First-principles data

* monoclinic Ni₃PtSi₄ (No. 6): DFT-r2SCAN transverse speed of sound in a polycrystal 3.387 km/s, elastic Debye temperature 481.7 K
* Ca3InN3 (Cmcm), (001) surface, 7.5 Å film: DFT-HSE06 mean distance to the nearest neighbour 2.197 Å, distance between the film's outermost nuclei 5.448 Å, shortest distance between two atoms 2.085 Å
* rhombohedral CdPbO₃ (No. 148): DFT-r2SCAN calculated band gap 0.29 eV
* MgZn3Bi2Sb2N8 (P1): MACE-MPA-0+D3(BJ) (machine-learned potential) (remark: doubtful: it relaxed to a cell whose proportions differ from the given one's by over 8%) transverse speed of sound in a polycrystal 2.278 km/s, elastic Debye temperature 311.7 K
* orthorhombic Y₂Pt₄Al₃Sn (No. 21), Ir dopant on a Pt site (site 1 of 3), 1 in 12: DFT-PBEsol density of states within about 0.4 eV of the Fermi level 0.460 states/eV per atom
* hexagonal Mg₃Pd₂Ag₃ (No. 189), (101̄0) surface, 12.6 Å film: optB88-vdW (remark: doubtful: it includes the strain energy of another functional's geometry) surface energy 1.24 J/m²
* Tl₂HSBr, (100) slab, about 12 Å thick (on the ordered crystal's own axes), with K for the outermost Tl: HSEsol calculated smallest direct gap 2.814 eV
* BaSr3Ti4O12 (P4/mmm), Ca substituting for Sr (site 1 of 2), 1 in 6: DFT-r2SCAN substitution energy 0.41 eV
* orthorhombic GaAl₂As₂Sb (No. 44), neutral vacant Al site, 30-atom cell, from the pure elements: r2SCAN+D3(BJ)-ATM formation energy 3.89 eV
* tolbachite (copper(II) chloride) (No. 12), 2D slab, 2 layers: rev-vdW-DF2 net magnetic moment 0.31 μB per atom
* monoclinic ZrSSe (No. 10), 2D slab, 3 layers: r2SCAN+rVV10 hole mass (harmonic mean over directions) 0.216 m_e
* hexagonal CaY₃ (No. 187), (112̄0) surface, 5.4 Å film: DFT-r2SCAN work function 2.88 eV
* monoclinic Ag₃Al₅ (No. 10), neutral vacant Ag site (next to 6 Ag and 6 Al), 32-atom cell: SCAN+rVV10 density of states within about 0.4 eV of the Fermi level 0.301 states/eV per atom
* tetragonal Ba₃Fe₂SnO₉ (No. 123): r2SCAN+rVV10 density of states within about 0.4 eV of the Fermi level 0.123 states/eV per atom, spin polarisation near the Fermi level 50.43 %, largest spin moment on one atom 3.394 μB
* Sr₂CaAg₆, (101̄0) slab, about 7 Å thick ({11-20} on the underlying hexagonal axes): DFT-HSE06 calculated band gap 0.00 eV
* tetragonal KLi₂F₃ (No. 139), neutral vacant F site (4-fold site), 54-atom cell: DFT-r2SCAN net spin moment of the cell 1 μB, largest spin moment on one atom 0.019 μB
* AuCu5Sn6 (P-31m), (11-20) surface, 7.2 Å film: HISS calculated band gap 0.00 eV
* rhombohedral MgLaPt₄Al₂ (No. 166), Si dopant on an Al site, 1 in 8: DFT-r2SCAN lattice constant a 4.281 Å, lattice constant c 26.93 Å, mean distance from the doped site to its 10 nearest neighbours 2.750 Å, change in volume per atom -0.316 %
* rhombohedral BaIr₂RhGa₄ (No. 166), Ni dopant on an Ir site, 1 in 8: DFT-r2SCAN density of states within about 0.4 eV of the Fermi level 0.408 states/eV per atom
* tetragonal Y₃PdAg₂ (No. 123): r2SCAN+rVV10 density of states within about 0.4 eV of the Fermi level 0.681 states/eV per atom
* orthorhombic CaYCuSTe₂ (No. 63), Bi dopant on a Ca site, 1 in 6: DFT-r2SCAN substitution energy 4.90 eV
* Sc3Pt2In (P4/mmm), (101) surface, 9.4 Å film: DFT-r2SCAN work function 3.83 eV
* orthorhombic Pd₆Au₅In (No. 71), (001) surface, 18.7 Å film: mBEEF work function 5.24 eV
* rhombohedral Ti₃InS₆ (No. 148): MACE-MPA-0 (machine-learned potential) volume 23.0 Å³ per atom